DFT results

With r2SCAN+rVV10, we obtain for B4 CaO with 1 Be_Ca per 16 f.u. (unstressed P1 phase) (remark: not checked against measurements; the wurtzite cell's phonons weren't tested) a mean bond length of Ca of 2.308 Å, an effective coordination number of Ca of 4.8, a mean bond length of Be of 1.616 Å and an effective coordination number of Be of 3.
Calculations on a nitrogen atom occupying an oxygen lattice site neighboring a silicon atom occupying a hafnium lattice site in HfZrO4 [No. 7] (polar orthorhombic phase, alternating Hf and Zr (001) planes, -1 charge state, 4-fold coordinated O site, C1 symmetry) with r2SCAN meta-GGA yield a mean distance from Si to 2 O neighbours (for the defect's Si) of 1.641 Å, a bond length N-Si (at the defect) of 1.674 Å and a net spin moment of 0 μB.
Calculations on a Zn atom (bonded to 4 O; 3.78 Å from the defect) at an O vacancy holding one H (charge -1; as H on metal; the missing O was bonded to 3 In and 2 Zn; nearest metals In at 1.8 Å, Zn at 2.1 Å, In at 2.3 Å, In at 2.8 Å and Zn at 2.9 Å) in In-Zn-O in the amorphous phase (In:Zn at. ratio 1:2) with LAK on r2SCAN geometries (remark: such values missed their lab check; a learned potential made the glass; it may ionize in a larger cell; metals trap two of the electrons, and in HSE06 such forms are almost never as stable as charge +1) yield a quadrupole coupling C_Q of ⁶⁷Zn of 36.8 MHz.
Calculations on titanium at an interstitial site in zincblende GaAs (charge +2, spin 1, about C3v symmetry, nucleus: Ga with 4 As at 2.44 to 2.46 Å, 6.21 Å from the atom with the most spin, mean of 3 alike) with PBEsol on HSE06 geometries (remark: the isotropic part lacks core polarization) yield an isotropic ⁶⁹Ga hyperfine coupling a of 5.90 MHz and an axial ⁶⁹Ga hyperfine coupling b (A∥ = a + 2b) of 0.15 MHz.